Calculated properties

CaZnSi in I41md | r²SCAN | average DOS within approximately ±0.2 eV of the Fermi level 0.389 states/eV per atom | Drude plasma energy ħω_p averaged over directions 3.407 eV | intraband plasma frequency ω_p (E ∥ ab) 4.028 eV | c-axis unscreened plasma energy 1.540 eV | orientation-averaged ρλ product 22.52 10⁻¹⁶ Ω m² | basal-plane ρλ 16.61 10⁻¹⁶ Ω m²